Simulation summary

Sc7V9O24 [P1] | r2SCAN+U | elastic constant (C45): 7.4 GPa | elastic constant (C46): -1.5 GPa | elastic constant (C56): 2.1 GPa
C24H42As2Cl2Pt [No. 2] | r2SCAN+rVV10 | formation energy: -0.1 eV/atom